DFT results

Crystal  Symmetry  System  Functional  Remark  Result
Al4LuPd5  No. 123  -  r2SCAN meta-GGA  -  D_calc 8.885 g cm⁻³; mean nearest-neighbour distance 2.664 Å; a-axis lattice constant 3.097 Å; unit-cell edge length c 15.88 Å; average nearest-neighbor distance at the 14-coordinate Lu site 3.081 Å
FeMnPdPt  No. 119  -  GGA-PBEsol  not the ground state  D_calc 12.46 g cm⁻³; mean nearest-neighbour distance 2.659 Å; a-axis lattice constant 3.893 Å; unit-cell edge length c 7.248 Å; average nearest-neighbor distance at the 12-coordinate Mn site 2.691 Å
Y2ScInO6  R-3  -  r2SCAN meta-GGA  -  D_calc 5.326 g cm⁻³; mean nearest-neighbour distance 2.145 Å; a-axis lattice constant 5.661 Å; unit-cell edge length c 14.62 Å; average nearest-neighbor distance at the 6-coordinate In site 2.172 Å
CuO3P  No. 136  -  GGA-PBEsol  doubtful  D_calc 3.528 g cm⁻³; a-axis lattice constant 4.601 Å; unit-cell edge length c 12.68 Å; avg. 1NN shell distance (O site) 1.816 Å
AlBaLi2  No. 63  -  GGA-PBEsol  -  D_calc 2.657 g cm⁻³; mean nearest-neighbour distance 2.944 Å; a-axis lattice constant 4.913 Å; unit-cell edge length b 11.91 Å; unit-cell edge length c 7.614 Å; average nearest-neighbor distance at the 4-coordinate Li site 2.846 Å
NaFeHfTe4  Cm  -  r2SCAN meta-GGA  doubtful  D_calc 6.339 g cm⁻³; mean nearest-neighbour distance 2.797 Å; a-axis lattice constant 16.37 Å; unit-cell edge length b 3.933 Å; unit-cell edge length c 6.643 Å; conventional unit cell angle β 109.9 °
In4B2As5Sb  P3m1  -  r2SCAN meta-GGA  -  D_calc 5.513 g cm⁻³; mean nearest-neighbour distance 2.402 Å; a-axis lattice constant 4.082 Å; unit-cell edge length c 20.39 Å; average nearest-neighbor distance at the 4-coordinate In site 2.620 Å
Ba2CaTcO6  I4/m  -  GGA-PBEsol  -  D_calc 5.926 g cm⁻³; a-axis lattice constant 5.863 Å; unit-cell edge length c 8.293 Å; average nearest-neighbor distance at the 6-coordinate Tc site 1.905 Å
ordered MgS0.5Se0.5  No. 59  -  r2SCAN meta-GGA  -  D_calc 3.499 g cm⁻³; mean nearest-neighbour distance 2.621 Å; a-axis lattice constant 3.763 Å; unit-cell edge length b 5.338 Å; unit-cell edge length c 7.543 Å; average nearest-neighbor distance at the 6-coordinate Mg site 2.666 Å
CNbTi  No. 156  P3m1 atomic arrangement with 50% mixed pairs  r2SCAN meta-GGA  -  D_calc 6.248 g cm⁻³; mean nearest-neighbour distance 2.152 Å
Au2Cu  No. 65  -  r2SCAN meta-GGA  -  D_calc 16.16 g cm⁻³; mean nearest-neighbour distance 2.745 Å; a-axis lattice constant 4.034 Å; unit-cell edge length b 12.01 Å; unit-cell edge length c 3.883 Å
Zn4SSeTe2  C2/m  -  r2SCAN meta-GGA  -  D_calc 6.355 g cm⁻³; mean nearest-neighbour distance 2.644 Å; a-axis lattice constant 13.05 Å; unit-cell edge length b 3.840 Å; unit-cell edge length c 6.646 Å; conventional unit cell angle β 99.90 °
Co2NiGa  P4/mmm  -  r2SCAN meta-GGA  -  D_calc 8.991 g cm⁻³; mean nearest-neighbour distance 2.436 Å; a-axis lattice constant 3.444 Å; unit-cell edge length c 3.834 Å; average nearest-neighbor distance at the 12-coordinate Co site 2.530 Å
Ni2S4Si  No. 227  -  r2SCAN meta-GGA  -  D_calc 4.125 g cm⁻³; mean nearest-neighbour distance 2.231 Å; a-axis lattice constant 9.589 Å; avg. 1NN shell distance (S site) 2.191 Å
RuCo4NiGa2  R-3m  -  r2SCAN meta-GGA  -  D_calc 9.383 g cm⁻³; mean nearest-neighbour distance 2.446 Å; a-axis lattice constant 4.063 Å; unit-cell edge length c 19.87 Å; average nearest-neighbor distance at the 14-coordinate Ga site 2.651 Å
Cu2Nb  No. 139  -  r2SCAN meta-GGA  -  D_calc 8.905 g cm⁻³; mean nearest-neighbour distance 2.567 Å; a-axis lattice constant 2.717 Å; unit-cell edge length c 11.11 Å; average nearest-neighbor distance at the 12-coordinate Nb site 2.748 Å
OP2S2  No. 12  -  HSE06+D3  -  D_calc 2.720 g cm⁻³; mean nearest-neighbour distance 1.927 Å; a-axis lattice constant 10.45 Å; unit-cell edge length b 3.661 Å; unit-cell edge length c 9.320 Å; conventional unit cell angle β 103.5 °
Ge2SiTa2Ti3Zr  No. 38  -  r2SCAN meta-GGA  -  D_calc 8.547 g cm⁻³; mean nearest-neighbour distance 2.608 Å; a-axis lattice constant 3.656 Å; unit-cell edge length b 11.94 Å; unit-cell edge length c 6.853 Å; average nearest-neighbor distance at the 11-coordinate Ta site 2.907 Å
IrMo7  No. 225  -  r2SCAN meta-GGA  -  D_calc 11.51 g cm⁻³; mean nearest-neighbour distance 2.803 Å; a-axis lattice constant 7.929 Å; average nearest-neighbor distance at the 12-coordinate Mo site 2.803 Å
Co2FeMnPt6  No. 11  -  GGA-PBEsol  not the ground state  D_calc 16.90 g cm⁻³; mean nearest-neighbour distance 2.610 Å; a-axis lattice constant 8.458 Å; unit-cell edge length b 3.808 Å; unit-cell edge length c 8.539 Å; conventional unit cell angle β 90.72 °
AlBaCuLuO5  No. 99  -  r2SCAN meta-GGA  -  D_calc 7.248 g cm⁻³; mean nearest-neighbour distance 2.014 Å; a-axis lattice constant 3.770 Å; unit-cell edge length c 7.782 Å; average nearest-neighbor distance at the 5-coordinate Al site 1.908 Å
CoO3Pd  No. 146  R3 atomic arrangement with 62% mixed pairs  r2SCAN meta-GGA  -  D_calc 7.154 g cm⁻³; mean nearest-neighbour distance 1.941 Å; a-axis lattice constant 4.994 Å; unit-cell edge length c 27.51 Å
Hg2Pb2SSe3  No. 160  -  HSE06 hybrid DFT  -  D_calc 6.809 g cm⁻³; mean nearest-neighbour distance 2.728 Å; a-axis lattice constant 4.315 Å; unit-cell edge length c 49.22 Å; average nearest-neighbor distance at the 4-coordinate Hg site 2.649 Å
MnMo  P4/nmm  -  GGA-PBEsol  not the ground state  D_calc 9.485 g cm⁻³; mean nearest-neighbour distance 2.521 Å; a-axis lattice constant 3.019 Å; unit-cell edge length c 5.795 Å; average nearest-neighbor distance at the 14-coordinate Mo site 2.774 Å